Simulation summary

Formula	Symmetry	System	Functional	Cleaving energy [J/m²]
ordered Mg0.5Cd0.5I2	#12	nanosheet, 4-layer-thick film	r²SCAN+D4	0.16
ordered AlSe0.5S0.5	#160	nanosheet, 1 monolayer	PBE+D3(BJ)	0.28